{"formula": "cubic Mg₂Sc₆CO", "sg": "Fm3̄m", "case": "neutral oxygen vacancy, 40-atom cell, from the pure elements", "xc": "r2SCAN+D3(BJ)", "energy of formation [eV]": 7.02}
{"formula": "monoclinic PdCuP₂O₇", "sg": "C2", "case": "neutral krypton interstitial defect, 33-atom cell, from the pure elements", "xc": "hybrid DFT (HSE06)", "remark": "not the ground state; doubtful: it includes the strain energy of another functional's geometry", "energy of formation [eV]": 2.40}
{"formula": "tetragonal Ba₄BiSe₂", "sg": "I4₁/amd", "case": "neutral bismuth interstitial, 28-atom cell, from the pure elements", "xc": "r2SCAN+SOC", "energy of formation [eV]": -1.67}
{"formula": "cubic NbCo₇", "sg": "Fm3̄m", "case": "neutral cobalt on the niobium site, 32-atom cell, Nb-rich", "xc": "DFT (r2SCAN)", "energy of formation [eV]": -0.88}